First-principles data

AM05 gives Ba$_2$Sr$_2$Ti$_2$Te$_7$Se in P1 (remark: doubtful: it includes the strain energy of another functional's geometry) a ΔH$_f$ of -1.3 eV/atom. r2SCAN+rVV10 predicts that CsRbSF$_6$ in P3m1 (remark: doubtful: it includes the strain energy of another functional's geometry) has a ΔH$_f$ of -2.3 eV/atom. HSE predicts that RhNiMg$_2$ in P4/mmm has a ΔH$_f$ of -0.4 eV/atom. GGA-PBEsol gives Li$_2$SrSiS$_4$ in I-42m a ΔH$_f$ of -1.4 eV/atom. WC gives Ba$_2$PtAgN in P4/mmm a ΔH$_f$ of -0.6 eV/atom. GGA-PBEsol gives SrCaPt$_2$Ga in Imm2 a ΔH$_f$ of -0.9 eV/atom. r2SCAN+SOC predicts that Pd$_8$Te in I4/mmm (remark: doubtful: it includes the strain energy of another functional's geometry) has a ΔH$_f$ of -0.1 eV/atom. AM05 gives SrScIn in P4/nmm (remark: doubtful: it includes the strain energy of another functional's geometry) a ΔH$_f$ of -0.3 eV/atom.